crystal & case & method & remark & ⁷¹Ga quadrupole coupling constant (C_Q) [MHz] \\
\hline
amorphous InGaZnO4 of low density (5.53 g/cm³) & Ga atom (bonded to 4 O at 1.83 to 1.85 Å), defect-free, quenched sample 3 & r²SCAN with semicore states & such values missed their lab check; a learned potential made the glass & -8.8 \\